bare C54-TiSi2(001), recoil ejection of Si from the surface, kick 25° from the outward normal at a random open azimuth to the Si atom, which has 4 Si-Ti and 3 Si-Si bonds to the surface and is outermost, 1.57 nm² cell at 0 K, one trajectory after a recoil of 8.072 eV; r2SCAN molecular dynamics; force pulling the Si back (at 8.53 fs): 0.96 eV/Å; force pulling the Si back (at 16.09 fs): 0.83 eV/Å; force pulling the Si back (at 23.94 fs): 1.48 eV/Å; force pulling the Si back (at 32.19 fs): 2.32 eV/Å; force pulling the Si back (at 42.73 fs): 1.89 eV/Å; force pulling the Si back (at 54.36 fs): 1.55 eV/Å